Calculated properties

Cl at the C position in 4H-SiC [P63mc, hexagonal] (4H polytype, charge +2, spin 1/2, on the hexagonal site of C, about Cs symmetry, nucleus: Si with 4 C at 1.89 to 1.91 Å and 1 Si at 2.63 Å, 2.63 Å from the atom with the most spin) was studied in DD-PBE0 on HSE06 geometries, where its net spin on the atom (in its Voronoi cell) equals 0.050 electrons.